Computed values

Q: What does SevenNet-0 (machine-learned potential) give for InAlGa2O6 (space group Cm)?
A: The Voigt–Reuss–Hill shear modulus is 57.26 GPa, the polycrystalline Young's modulus (Hill) is 151.8 GPa, the frequency of the highest optical mode at Γ in the computed cell is 696.6 cm⁻¹, the alloy formation enthalpy from the Cm parent compounds InAl₃O₆ and InGa₃O₆ is 5.894 meV/atom, the polycrystalline Poisson's ratio ν (Hill average) is 0.326 and the longitudinal wave velocity of the polycrystalline aggregate is 6.367 km s⁻¹.

Q: What does PBEsol give for K2HgBr3Cl (space group Cm)?
A: The Voigt–Reuss–Hill shear modulus is 7.17 GPa, the polycrystalline Young's modulus (Hill) is 19.00 GPa, the frequency of the highest optical mode at Γ in the computed cell is 239.7 cm⁻¹, the polycrystalline Poisson's ratio ν (Hill average) is 0.324, the longitudinal wave velocity of the polycrystalline aggregate is 2.590 km s⁻¹ and the vt (polycrystal) is 1.320 km s⁻¹.

Task: estimate the SevenNet-l3i5 (machine-learned potential) result for SrCuCl₄ (space group I4/mcm, No. 140) (remark: not the ground state).
Answer: Voigt–Reuss–Hill shear modulus 11.09 GPa, polycrystalline Young's modulus (Hill) 29.99 GPa, elastic modulus C11 48.44 GPa, elastic modulus C12 24.65 GPa, elastic modulus C13 24.46 GPa and elastic modulus C33 63.07 GPa

Q: What does PET-OMAD-S (machine-learned potential) give for BaMg₂Sb₂ (space group Fddd, No. 70)?
A: The Voigt–Reuss–Hill shear modulus is 17.60 GPa, the polycrystalline Young's modulus (Hill) is 45.24 GPa, the polycrystalline Poisson's ratio ν (Hill average) is 0.285, the longitudinal wave velocity of the polycrystalline aggregate is 3.650 km s⁻¹, the vt (polycrystal) is 2.001 km s⁻¹ and the θD from the mean sound velocity is 208.2 K.

Task: estimate the PET-OMat-S (machine-learned potential) result for Au₁₀InSn (space group C2/m, No. 12).
Answer: Voigt–Reuss–Hill shear modulus 7.08 GPa, polycrystalline Young's modulus (Hill) 20.79 GPa, polycrystalline Poisson's ratio ν (Hill average) 0.469, longitudinal wave velocity of the polycrystalline aggregate 2.718 km s⁻¹, vt (polycrystal) 0.660 km s⁻¹ and θD from the mean sound velocity 84.47 K

Task: estimate the SevenNet-l3i5 (machine-learned potential) result for HfWTi2Si4 (space group Pmm2).
Answer: Voigt–Reuss–Hill shear modulus 62.83 GPa, polycrystalline Young's modulus (Hill) 163.8 GPa, polycrystalline Poisson's ratio ν (Hill average) 0.303, longitudinal wave velocity of the polycrystalline aggregate 5.440 km s⁻¹, vt (polycrystal) 2.890 km s⁻¹ and θD from the mean sound velocity 383.6 K

Task: estimate the MACE-MPA-0 (machine-learned potential) result for SrCdSn₂O₆ (space group R3, No. 146).
Answer: Voigt–Reuss–Hill shear modulus 62.97 GPa, polycrystalline Young's modulus (Hill) 163.2 GPa, elastic modulus C11 250.3 GPa, elastic modulus C12 114.5 GPa, elastic modulus C13 81.96 GPa and elastic modulus C33 175.0 GPa

Q: What does PBEsol give for LaLu₃S₄TeSe (space group P1, No. 1)?
A: The Voigt–Reuss–Hill shear modulus is 23.22 GPa, the polycrystalline Young's modulus (Hill) is 59.97 GPa, the frequency of the highest optical mode at Γ in the computed cell is 328.9 cm⁻¹, the alloy formation enthalpy from the C2/m parent compounds Lu₄S₄TeSe and La₄S₄TeSe is 20.29 meV/atom, the polycrystalline Poisson's ratio ν (Hill average) is 0.291 and the longitudinal wave velocity of the polycrystalline aggregate is 3.636 km s⁻¹.

Q: What does PBEsol give for Li₂CdSiS₂Te₂ (space group Fmm2, No. 42)?
A: The Voigt–Reuss–Hill shear modulus is 14.18 GPa, the polycrystalline Young's modulus (Hill) is 37.35 GPa, the frequency of the highest optical mode at Γ in the computed cell is 458.0 cm⁻¹, the polycrystalline Poisson's ratio ν (Hill average) is 0.317, the longitudinal wave velocity of the polycrystalline aggregate is 3.633 km s⁻¹ and the vt (polycrystal) is 1.880 km s⁻¹.

Q: What does PBEsol give for ordered Ga₀.₅Al₀.₅As (space group P2₁/m, No. 11)?
A: The Voigt–Reuss–Hill shear modulus is 37.45 GPa, the polycrystalline Young's modulus (Hill) is 94.29 GPa, the polycrystalline Poisson's ratio ν (Hill average) is 0.259, the empirical-model Hv is 5.655 GPa and the longitudinal wave velocity of the polycrystalline aggregate is 5.122 km s⁻¹.

Q: What does PET-OMAD-S (machine-learned potential) give for SrAg₂SiS₃Se (space group P1, No. 1)?
A: The Voigt–Reuss–Hill shear modulus is 18.22 GPa, the polycrystalline Young's modulus (Hill) is 48.54 GPa, the polycrystalline Poisson's ratio ν (Hill average) is 0.332, the longitudinal wave velocity of the polycrystalline aggregate is 3.881 km s⁻¹, the vt (polycrystal) is 1.947 km s⁻¹ and the θD from the mean sound velocity is 232.5 K.

Q: What does PBEsol give for HfMnCoGe (space group F4̄3m, No. 216)?
A: The Voigt–Reuss–Hill shear modulus is 96.81 GPa, the polycrystalline Young's modulus (Hill) is 251.4 GPa, the elastic modulus C11 is 346.7 GPa, the elastic modulus C12 is 138.5 GPa, the elastic modulus C44 is 92.22 GPa and the polycrystalline Poisson's ratio ν (Hill average) is 0.298.

Q: What does PBEsol give for W₄NiGaC₂ (space group P6̄m2, No. 187)?
A: The Voigt–Reuss–Hill shear modulus is 98.85 GPa, the polycrystalline Young's modulus (Hill) is 262.1 GPa, the elastic modulus C11 is 381.8 GPa, the elastic modulus C12 is 164.2 GPa, the elastic modulus C13 is 206.2 GPa and the elastic modulus C33 is 342.5 GPa.

Task: estimate the PET-MAD-S 1.6 (machine-learned potential) result for Mg₄SiGe₃N₈ (space group P1, No. 1).
Answer: Voigt–Reuss–Hill shear modulus 97.43 GPa, polycrystalline Young's modulus (Hill) 243.4 GPa, frequency of the highest optical mode at Γ in the computed cell 851.9 cm⁻¹, alloy formation enthalpy from the Pna21 parent compounds MgSiN₂ and MgGeN₂ 2.372 meV/atom, polycrystalline Poisson's ratio ν (Hill average) 0.249 and longitudinal wave velocity of the polycrystalline aggregate 8.411 km s⁻¹

Task: estimate the PBEsol result for cesium hexachloroniobate(V) (space group R3̄, No. 148).
Answer: Voigt–Reuss–Hill shear modulus 5.69 GPa, polycrystalline Young's modulus (Hill) 14.49 GPa, elastic modulus C11 18.29 GPa, elastic modulus C12 6.39 GPa and elastic modulus C13 5.13 GPa

Q: What does PET-OMat-S (machine-learned potential) give for Ga₂Al₄InP₇ (space group Cm, No. 8)?
A: The Voigt–Reuss–Hill shear modulus is 44.83 GPa, the polycrystalline Young's modulus (Hill) is 112.5 GPa, the frequency of the highest optical mode at Γ in the computed cell is 445.5 cm⁻¹, the alloy formation enthalpy from the Imm2 parent compounds Ga₂Al₅P₇ and Ga₂In₅P₇ is 3.557 meV/atom, the polycrystalline Poisson's ratio ν (Hill average) is 0.255 and the empirical-model Hv is 6.770 GPa.

Task: estimate the PET-OMat-S (machine-learned potential) result for CaRh₃Sn₂ (space group P6mm, No. 183).
Answer: Voigt–Reuss–Hill shear modulus 54.15 GPa, polycrystalline Young's modulus (Hill) 137.9 GPa, elastic modulus C11 153.2 GPa, elastic modulus C12 59.77 GPa, elastic modulus C13 70.19 GPa and elastic modulus C33 220.9 GPa

Task: estimate the PET-OMat-S (machine-learned potential) result for AgSbSn2 (space group P4/mmm).
Answer: Voigt–Reuss–Hill shear modulus 6.94 GPa, polycrystalline Young's modulus (Hill) 19.92 GPa, elastic modulus C11 62.73 GPa, elastic modulus C12 47.63 GPa, elastic modulus C13 45.45 GPa and elastic modulus C33 55.26 GPa

Q: What does PET-OMAD-S (machine-learned potential) give for YInO₂S (space group P4mm, No. 99)?
A: The Voigt–Reuss–Hill shear modulus is 36.35 GPa, the polycrystalline Young's modulus (Hill) is 96.52 GPa, the elastic modulus C11 is 163.6 GPa, the elastic modulus C12 is 72.11 GPa, the elastic modulus C13 is 52.90 GPa and the elastic modulus C33 is 157.8 GPa.

Q: What does MACE-MPA-0 (machine-learned potential) give for Zr₂Sn (space group I4/mcm, No. 140)?
A: The Voigt–Reuss–Hill shear modulus is 52.37 GPa, the polycrystalline Young's modulus (Hill) is 134.0 GPa, the elastic modulus C11 is 165.5 GPa, the elastic modulus C12 is 85.23 GPa, the elastic modulus C13 is 65.32 GPa and the elastic modulus C33 is 150.8 GPa.

Q: What does SevenNet-0 (machine-learned potential) give for Pt₄Pd₃Al (space group I4/mmm, No. 139)?
A: The Voigt–Reuss–Hill shear modulus is 40.31 GPa, the polycrystalline Young's modulus (Hill) is 111.7 GPa, the elastic modulus C11 is 198.1 GPa, the elastic modulus C12 is 155.7 GPa, the elastic modulus C13 is 148.0 GPa and the elastic modulus C33 is 176.8 GPa.

Q: What does EAM (force field) give for Zr8Fe3Ni (space group P422) (remark: doubtful: it relaxed to a cell whose proportions differ from the given one's by over 8%)?
A: The Voigt–Reuss–Hill shear modulus is 38.11 GPa, the polycrystalline Young's modulus (Hill) is 103.9 GPa, the frequency of the highest optical mode at Γ in the computed cell is 267.7 cm⁻¹, the polycrystalline Poisson's ratio ν (Hill average) is 0.363, the longitudinal wave velocity of the polycrystalline aggregate is 4.916 km s⁻¹ and the vt (polycrystal) is 2.277 km s⁻¹.

Q: What does MACE-MPA-0 (machine-learned potential) give for AgLiAl₂Se₄ (space group I4̄, No. 82)?
A: The Voigt–Reuss–Hill shear modulus is 16.98 GPa, the polycrystalline Young's modulus (Hill) is 44.82 GPa, the elastic modulus C11 is 57.44 GPa, the elastic modulus C12 is 31.24 GPa, the elastic modulus C13 is 35.72 GPa and the elastic modulus C33 is 52.28 GPa.

Q: What does PET-OMAD-S (machine-learned potential) give for In4AlP2Sb3 (space group R3m)?
A: The Voigt–Reuss–Hill shear modulus is 22.73 GPa, the polycrystalline Young's modulus (Hill) is 59.22 GPa, the elastic modulus C11 is 83.03 GPa, the elastic modulus C12 is 32.86 GPa, the elastic modulus C13 is 31.17 GPa and the elastic modulus C33 is 94.62 GPa.